Computed values

gaseous Sn(OH)2, name: dihydroxotin; binary-encounter-Bethe (BEB) theory on Hartree-Fock orbitals with an ωB97M-V threshold (remark: this method missed its lab check); peak total electron-impact ionisation cross-section 7.18 Å²
gaseous GaMe2(NSi2H6), name: (disilylamido)dimethylgallium; binary-encounter-Bethe (BEB) theory on G0W0 levels//ωB97X-D3(BJ) (remark: this method missed its lab check); peak total electron-impact ionisation cross-section 20.3 Å²
gaseous Ga(NH2), name: amidogallium; binary-encounter-Bethe (BEB) theory on G0W0 levels//ωB97X-D3(BJ) (remark: this method missed its lab check); peak total electron-impact ionisation cross-section 6.43 Å²
gaseous AlH2(tBu), name: (tert-butyl)dihydridoaluminium; binary-encounter-Bethe (BEB) theory on Hartree-Fock orbitals with an ωB97M-V threshold (remark: this method missed its lab check); peak total electron-impact ionisation cross-section 14.7 Å²
gaseous RhF(CO)2, name: dicarbonylfluororhodium; binary-encounter-Bethe (BEB) theory on G0W0 levels//ωB97X-D3(BJ) (remark: not checked against measurements); peak total electron-impact ionisation cross-section 12.7 Å²; electron kinetic energy at the ionisation cross-section peak (E_peak) 94 eV
gaseous InF3(PMe3), name: trifluoro(trimethylphosphine)indium; binary-encounter-Bethe (BEB) theory on G0W0 levels//ωB97X-D3(BJ) (remark: this method missed its lab check); peak total electron-impact ionisation cross-section 19.5 Å²
gaseous Hf(OMe)4(OMe2), name: (dimethyl ether)tetramethoxohafnium; binary-encounter-Bethe (BEB) theory on Hartree-Fock orbitals with an ωB97M-V threshold (remark: not checked against measurements); peak total electron-impact ionisation cross-section 28.9 Å²; electron kinetic energy at the ionisation cross-section peak (E_peak) 84 eV
gaseous Co(SiCl3)(CO)2, name: dicarbonyl(trichlorosilyl)cobalt; binary-encounter-Bethe (BEB) theory on G0W0 levels//ωB97X-D3(BJ) (remark: not checked against measurements; a ground state's spin is unsure); peak total electron-impact ionisation cross-section 22.2 Å²; electron kinetic energy at the ionisation cross-section peak (E_peak) 82 eV
gaseous GaCl2(NEtMe), name: dichloro(ethylmethylamido)gallium; binary-encounter-Bethe (BEB) theory on Hartree-Fock orbitals with an ωB97M-V threshold (remark: this method missed its lab check); peak total electron-impact ionisation cross-section 18.5 Å²
gaseous Ru(tBu-dad), name: (1,4-di-tert-butyl-1,4-diazabutadiene)ruthenium; binary-encounter-Bethe (BEB) theory on G0W0 levels//ωB97X-D3(BJ) (remark: not checked against measurements; a ground state's spin is unsure); peak total electron-impact ionisation cross-section 43.2 Å²; electron kinetic energy at the ionisation cross-section peak (E_peak) 70 eV
gaseous SiF2(NH2), name: amidodifluorosilicon; binary-encounter-Bethe (BEB) theory on G0W0 levels//ωB97X-D3(BJ) (remark: this method missed its lab check); peak total electron-impact ionisation cross-section 7.54 Å²
gaseous SiCl3(NEt2), name: trichloro(diethylamino)silane; binary-encounter-Bethe (BEB) theory on Hartree-Fock orbitals with an ωB97M-V threshold (remark: this method missed its lab check); peak total electron-impact ionisation cross-section 23.6 Å²
gaseous GeF2, name: difluorogermylene; binary-encounter-Bethe (BEB) theory on G0W0 levels//ωB97X-D3(BJ) (remark: this method missed its lab check); peak total electron-impact ionisation cross-section 5.33 Å²
gaseous WO2H, name: hydridodioxotungsten; binary-encounter-Bethe (BEB) theory on G0W0 levels//ωB97X-D3(BJ) (remark: not checked against measurements); peak total electron-impact ionisation cross-section 8.30 Å²; electron kinetic energy at the ionisation cross-section peak (E_peak) 84 eV
gaseous SiF2I, name: difluoroiodosilyl radical; binary-encounter-Bethe (BEB) theory on Hartree-Fock orbitals with an ωB97M-V threshold (remark: this method missed its lab check); peak total electron-impact ionisation cross-section 8.94 Å²
gaseous SnH2(NH2)2, name: diamidodihydridotin; binary-encounter-Bethe (BEB) theory on Hartree-Fock orbitals with an ωB97M-V threshold (remark: this method missed its lab check); peak total electron-impact ionisation cross-section 9.68 Å²
gaseous SnEtCl2, name: dichloro(ethyl)tin; binary-encounter-Bethe (BEB) theory on Hartree-Fock orbitals with an ωB97M-V threshold (remark: this method missed its lab check); peak total electron-impact ionisation cross-section 15.4 Å²
gaseous Mo(MeCp), name: (methylcyclopentadienyl)molybdenum; binary-encounter-Bethe (BEB) theory on G0W0 levels//ωB97X-D3(BJ) (remark: not checked against measurements); peak total electron-impact ionisation cross-section 23.1 Å²; electron kinetic energy at the ionisation cross-section peak (E_peak) 66 eV
gaseous SiCpCl, name: chloro(cyclopentadienyl)silicon; binary-encounter-Bethe (BEB) theory on G0W0 levels//ωB97X-D3(BJ) (remark: this method missed its lab check); peak total electron-impact ionisation cross-section 19.0 Å²
gaseous CoCp(CO)(NMe3), name: carbonyl(cyclopentadienyl)(trimethylamine)cobalt; binary-encounter-Bethe (BEB) theory on G0W0 levels//ωB97X-D3(BJ) (remark: not checked against measurements; a ground state's spin is unsure); peak total electron-impact ionisation cross-section 31.5 Å²; electron kinetic energy at the ionisation cross-section peak (E_peak) 81 eV
gaseous BH2(NMe3), name: dihydrido(trimethylamine)boron; binary-encounter-Bethe (BEB) theory on Hartree-Fock orbitals with an ωB97M-V threshold (remark: this method missed its lab check); peak total electron-impact ionisation cross-section 13.6 Å²
gaseous GaMe2(O2CH), name: (formato)dimethylgallium; binary-encounter-Bethe (BEB) theory on Hartree-Fock orbitals with an ωB97M-V threshold (remark: this method missed its lab check); peak total electron-impact ionisation cross-section 12.8 Å²
gaseous Mg(O2CH)2, name: bis(formato)magnesium; binary-encounter-Bethe (BEB) theory on G0W0 levels//ωB97X-D3(BJ) (remark: this method missed its lab check); peak total electron-impact ionisation cross-section 11.8 Å²
gaseous FeH(CO)2, name: dicarbonylhydridoiron; binary-encounter-Bethe (BEB) theory on G0W0 levels//ωB97X-D3(BJ) (remark: not checked against measurements; a ground state's spin is unsure); peak total electron-impact ionisation cross-section 10.5 Å²; electron kinetic energy at the ionisation cross-section peak (E_peak) 96 eV
gaseous W(PH3), name: (phosphine)tungsten; binary-encounter-Bethe (BEB) theory on G0W0 levels//ωB97X-D3(BJ) (remark: not checked against measurements; a ground state's spin is unsure); peak total electron-impact ionisation cross-section 14.4 Å²; electron kinetic energy at the ionisation cross-section peak (E_peak) 50 eV
gaseous Rh(acac)3, name: tris(acetylacetonato)rhodium; binary-encounter-Bethe (BEB) theory on G0W0 levels//ωB97X-D3(BJ) (remark: not checked against measurements); peak total electron-impact ionisation cross-section 56.3 Å²; electron kinetic energy at the ionisation cross-section peak (E_peak) 78 eV
gaseous Ru(allyl)(CO)3, name: (allyl)tricarbonylruthenium; binary-encounter-Bethe (BEB) theory on G0W0 levels//ωB97X-D3(BJ) (remark: not checked against measurements); peak total electron-impact ionisation cross-section 23.2 Å²; electron kinetic energy at the ionisation cross-section peak (E_peak) 81 eV
gaseous Si(NMe2)3(OH), name: tris(dimethylamino)(hydroxy)silane; binary-encounter-Bethe (BEB) theory on G0W0 levels//ωB97X-D3(BJ) (remark: this method missed its lab check); peak total electron-impact ionisation cross-section 31.0 Å²
gaseous ScI2(OH), name: hydroxodiiodoscandium; binary-encounter-Bethe (BEB) theory on G0W0 levels//ωB97X-D3(BJ) (remark: not checked against measurements); peak total electron-impact ionisation cross-section 16.9 Å²; electron kinetic energy at the ionisation cross-section peak (E_peak) 58 eV
gaseous SnCl4(thf), name: tetrachloro(tetrahydrofuran)tin; binary-encounter-Bethe (BEB) theory on Hartree-Fock orbitals with an ωB97M-V threshold (remark: this method missed its lab check); peak total electron-impact ionisation cross-section 25.8 Å²
gaseous WCl5(C2H4), name: pentachloro(ethylene)tungsten; binary-encounter-Bethe (BEB) theory on G0W0 levels//ωB97X-D3(BJ) (remark: not checked against measurements); peak total electron-impact ionisation cross-section 28.0 Å²; electron kinetic energy at the ionisation cross-section peak (E_peak) 68 eV
gaseous RuCp(allyl)(CO), name: (allyl)(carbonyl)(cyclopentadienyl)ruthenium; binary-encounter-Bethe (BEB) theory on G0W0 levels//ωB97X-D3(BJ) (remark: not checked against measurements); peak total electron-impact ionisation cross-section 30.2 Å²; electron kinetic energy at the ionisation cross-section peak (E_peak) 74 eV